Calculated properties

La<sub>6</sub>SeBr<sub>8</sub> in R-3 was studied in r²SCAN+rVV10, where its CIE L* equals 71, its color coordinate a* equals -6, its b* value equals 10 and its C* equals 11.

HfTi<sub>5</sub>C<sub>4</sub> in C2/m was studied in DFT (r2SCAN), where its CIE L* equals 72, its color coordinate a* equals -1, its b* value equals 2 and its C* equals 2.

La<sub>4</sub>Ni<sub>2</sub>Zn<sub>3</sub> in P2/m was studied in DFT (r2SCAN), where its CIE L* equals 81, its color coordinate a* equals 0.00, its b* value equals 2 and its C* equals 2.

Within DFT (r2SCAN), ScPd<sub>8</sub>Bi<sub>2</sub> in Immm is found to have a CIE L* of 80, a color coordinate a* of 0.00, a b* value of 4 and a C* of 4.

NiRh<sub>2</sub>Zn<sub>4</sub> in I4/mmm was studied in DFT (r2SCAN), where its CIE L* equals 82, its color coordinate a* equals -2, its b* value equals 6 and its C* equals 6.

HfZr5 in P6/mmm was studied in DFT (r2SCAN), where its CIE L* equals 80, its color coordinate a* equals -1, its b* value equals -1 and its C* equals 1.

Ni4PtCu in Cmmm was studied in DFT (r2SCAN), where its CIE L* equals 86, its color coordinate a* equals 2, its b* value equals 6 and its C* equals 6.

Within DFT (r2SCAN), CaIrAl in Pbcm is found to have a CIE L* of 77, a color coordinate a* of -1, a b* value of 4 and a C* of 4.

Ta<sub>2</sub>OsB<sub>2</sub> in P4/mnc was studied in DFT (r2SCAN), where its CIE L* equals 77, its color coordinate a* equals -2, its b* value equals 4 and its C* equals 4.

Ag<sub>3</sub>Bi<sub>3</sub>InSe<sub>8</sub> in R-3m was studied in r²SCAN+rVV10, where its CIE L* equals 77, its color coordinate a* equals -3, its b* value equals -2 and its C* equals 4.

ZrIr in Pm-3m was studied in DFT (r2SCAN), where its CIE L* equals 65, its color coordinate a* equals 19, its b* value equals -5 and its C* equals 20.

Mg<sub>7</sub>PtGe<sub>2</sub> in P3m1 was studied in DFT (r2SCAN), where its CIE L* equals 76, its color coordinate a* equals -4, its b* value equals -6 and its C* equals 7.